monoclinic C3H3BrN2O3 in P21/m, no. 11, (001) plane strained biaxially by +1%, remaining dimensions unchanged / HSE06+D3 / calculated bandgap 4.34 eV
hexagonal MgIn2P2 in P63/mmc, no. 194 / r2SCAN+rVV10 / calculated bandgap 0.00 eV
chalcopyrite silver indium diselenide in I-42d, no. 122 / HSE06 / calculated bandgap 0.99 eV; vs lab value: band gap 1.24 eV (chalcopyrite)
monoclinic Pb2HgTe2Cl2 in C2/m, no. 12 / WC / calculated bandgap 1.17 eV
monoclinic SrCr2O5 in P21/m, no. 11 / PBEsol+DMFT / calculated bandgap 0.00 eV
trigonal NbMo2SiC4 in P3m1, no. 156, P3m1 ordering, 10% unlike pairs / HSE06 / calculated bandgap 0.00 eV
tetragonal Mn3CoFe6Ni6 in I4mm, no. 107, +3% uniaxial deformation along [001] / PBEsol / calculated bandgap 0.00 eV
U2NiZnSn2 in P-6m2, +2% biaxial strain in the (0001) plane / HSE06 / calculated bandgap 0.00 eV
monoclinic C14H24Ge2 in C2/m, no. 12, pressurized to 2 GPa / sX-LDA / calculated bandgap 4.95 eV
monoclinic TiSn2PtS8 in Cm, no. 8, pressurized to 1 GPa / vdW-DF2 / calculated bandgap 0.00 eV
FrAg2CuS2 in C2/m / GAM / calculated bandgap 1.92 eV
In6AlPSb6 in Imm2, on the lattice of Ga6AlPSb6 / PBEsol / calculated bandgap 0.00 eV
cubic TiMn4Al in F-43m, no. 216, (111) in-plane biaxial strain of -4.5% / SG4 / calculated bandgap 0.00 eV
AsSe2 in R-3m / HSE12s / calculated bandgap 0.00 eV
GeSb2Te4 in I-4m2 / PBE0-1/3 (remark: doubtful) / calculated bandgap 1.06 eV
orthorhombic SrPb4Se4S in Immm, no. 71, (100) in-plane biaxial strain of -1% / HSE06 / calculated bandgap 1.31 eV